compound; system; method; result
first activated complex formed as HF splits the tungsten–oxygen bond of WO2(OH)-OWO2OH (a cluster mimicking WO3) in aqueous solution; "4 further explicit waters, etchant at 1 mol/L, a path on which the metal first binds the new group; at this point: W-F forms and 2 H transfers"; B3LYP-D4/C-PCM; "r(W–O_leaving) 1.907 Å; imaginary frequency (absolute value) 90 cm-1; d(W–F) of the forming bond 2.465 Å; entering group–reaction centre–leaving group angle 77 °"
W-O acid hydrolysis TS with H3O⁺ in water, WO2(OH)-OWO2OH cluster model of WO3; "6 further explicit waters, etchant at 1 mol/L, hydrolysis; at this point: W-O breaks"; B3LYP-D4/C-PCM; "r(W–O_leaving) 2.963 Å; imaginary frequency (absolute value) 37 cm-1"